First-principles data

With PBEsol on HSE06 geometries, we obtain for magnesium on a lattice site in c-Si (charge q = 0, electron spin 1, symmetry ≈ C_3v) a total spin population on the Mg atoms of 0.17 electrons and a total spin population on the Si atoms of 1.83 electrons. With PBEsol on HSE06 geometries, we obtain for magnesium incorporated on the tin sublattice in rutile SnO₂ (+1 charge state, S = 3/2, symmetry close to Cs) (remark: a lower, rearranged state exists; the ground state is unsure; not a gapped ground state in this method) a total spin population on the Mg atoms of -0.01 electrons, a total spin population on the O atoms of 3.08 electrons and a total spin population on the Sn atoms of -0.07 electrons. Calculations on a pair made of oxygen incorporated on the nitrogen sublattice and magnesium incorporated on the silicon sublattice in beta-Si₃N₄ (net charge 0, electron spin 1/2, host N site with 3 bonds to Si averaging 1.74 Å, symmetry close to C1) with r2SCAN on HSE06 geometries yield a total spin population on the Mg atoms of 0.00 electrons, a total spin population on the N atoms of 1.00 electrons, a total spin population on the O atoms of 0.00 electrons and a total spin population on the Si atoms of 0.00 electrons.